First-principles data

Cs3H2Br [P-3m1], neutral H vacancy, 24-atom cell / DFT-r2SCAN / cell spin magnetic moment 1 Bohr magnetons / largest on-site spin moment 0.017 Bohr magnetons